DFT results

With PBEsol, we obtain for a neutral vacant Cd site (site 7 of 7) in Cd7HgS7Se in R3m, No. 160 (48-atom supercell, elemental reference states) a defect formation energy of 3.99 eV.

Calculations on a neutral Zn vacancy (site 4 of 4) in CdZn2S3 in Cm (36-atom cell, from the pure elements) with BEEF-vdW (remark: doubtful: it includes the strain energy of another functional's geometry) yield a defect formation energy of 3.87 eV.

Calculations on a neutral Os-on-Fe antisite defect in double perovskite Ca2FeOsO6 in P21/c, No. 14 (40-atom supercell, elemental reference states) with r2SCAN (remark: doubtful) yield a defect formation energy of 1.91 eV.

Calculations on a neutral Co-on-Ni antisite defect (site 1 of 4) in IrCoNi4Al6 in I4mm, No. 107 (24-atom supercell, elemental reference states) with MACE-MPA-0 (machine-learned potential) yield a defect formation energy of 0.09 eV.

With r2SCAN, we obtain for a neutral vacant vanadium site (10-fold site) in TiV2WSi8 in P2, No. 3 (36-atom supercell, elemental reference states) a defect formation energy of 3.28 eV.

Calculations on a neutral Ru vacancy in RuAsO4 in I41md (24-atom cell, from the pure elements) with PET-OMAD-S (machine-learned potential) yield a defect formation energy of 3.54 eV.

With HSE06, we obtain for a neutral La vacancy (site 2 of 2) in La6CO5 in C2/m (36-atom cell, from the pure elements) (remark: doubtful: it includes the strain energy of another functional's geometry) a defect formation energy of 2.05 eV.

Calculations on a neutral vacant Ag site in Ag2Cu3 in P42/m, No. 84 (30-atom simulation cell, Ag-rich chemical potentials) with r2SCAN+D3(BJ) yield a defect formation energy of 1.13 eV.

Calculations on a neutral Hf vacancy in SrHfIr2Al in I-4m2 (25-atom cell, from the pure elements) with PBEsol yield a defect formation energy of 3.35 eV.

Calculations on a neutral vacant Cu site (next to 3 Ca and 6 In) in CaCuIn in P31m, No. 157 (27-atom supercell, elemental reference states) with HSE06 (remark: doubtful: it includes the strain energy of another functional's geometry) yield a defect formation energy of 0.40 eV.

Calculations on a neutral C-on-Si antisite (site 5 of 5) in Si5C3 in P3m1 (32-atom cell, Si-rich) with PET-MAD-S 1.6 (machine-learned potential) yield a defect formation energy of 3.79 eV.

With MS-B86bl, we obtain for a neutral vacant In site (site 1 of 2) in ordered In0.625Ga0.375Te in I4/mmm, No. 139 (32-atom supercell, elemental reference states) (remark: doubtful: it includes the strain energy of another functional's geometry) a defect formation energy of 0.45 eV.